Formula & Space group & Case & Method & Remark & Result \\
\hline
LiVRuSi & F$\bar{4}$3m, no. 216 & using the LiTaRuSi cell parameters & r²SCAN0 & - & calculated E$_g$ 1.87 eV \\
YGaO3 & Pm-3m & - & GGA-PBEsol & - & formation energy per atom -2.57 eV/atom \\
UNi$_5$Al$_2$ & I4/mmm, no. 139 & - & r²SCAN & - & magnetization M 0.23 Bohr magnetons per atom \\
CsCl-type TiRu & - & - & SCAN+rVV10 & - & optical reflectance for 589 nm light 59.05 %; refractive index n (λ = 589 nm) 5.866; imaginary part of the refractive index at 589 nm 3.187; refractive index n (λ = 193 nm) 0.890; imaginary part of the refractive index at 193 nm 2.932 \\
S2As2O9 & P21/c & at 2 GPa & HSE12 & doubtful: the result may have an error that comes from the set-up or the analysis & m$_e$* 1.56 m₀ \\
Ag$_3$Pd$_5$ & Cm, no. 8 & - & GGA-PBEsol & - & cell volume per atom 15.3 Å³ per atom \\
InGa$_2$BP$_4$ & R3m, no. 160 & - & revM06 & - & calculated E$_g$ 2.36 eV \\
RuFeNi4 & Pmmm & - & GGA-PBEsol & - & magnetization M 0.68 Bohr magnetons per atom \\
Sc$_3$TeS$_2$ & P$\bar{3}$m1, no. 164 & - & r²SCAN+D3(BJ) & - & cell volume per atom 22.3 Å³ per atom \\
TaWN2 & P-6m2 & -1.2% biaxial strain in the (0001) plane & GGA-PBEsol & - & ε$_{zz}$ (z normal to the (0001) plane) 0.681 % \\
BSeS & P$\bar{1}$, no. 2 & - & HSE06+D3 & - & bulk modulus B$_0$ 10 GPa \\
ordered Sn$_{0.5}$Ge$_{0.5}$Se$_{0.125}$S$_{0.125}$Te$_{0.75}$ & P$\bar{1}$, no. 2 & +2.4% (001) biaxial strain & AM05 & doubtful: the gap is so narrow that the bands may be crossed or inverted & calculated minimum direct band gap 0.132 eV \\
MgCu2TiTe4 & I-42m & - & WC & - & bulk modulus B$_0$ 55 GPa \\
InGaAlS3 & Cm & - & PET-OMat-S+D3(BJ) (machine-learned potential) & without LO-TO splitting & highest-frequency Γ mode without LO–TO splitting 455 cm⁻¹ \\
EuNi$_5$ & P6/mmm, no. 191 & - & PBEsol+SOC & - & density of states within about 0.2 eV of the Fermi energy 1.935 states/eV per atom; maximum site-projected spin moment 6.328 μB; largest magnitude of the atomic orbital moment μ$_L$ 0.776 μB \\
HfFe4Pd & F-43m & - & PBEsol+SOC & - & density of states within about 0.2 eV of the Fermi energy 0.976 states/eV per atom; maximum site-projected spin moment 2.139 μB; largest magnitude of the atomic orbital moment μ$_L$ 0.057 μB \\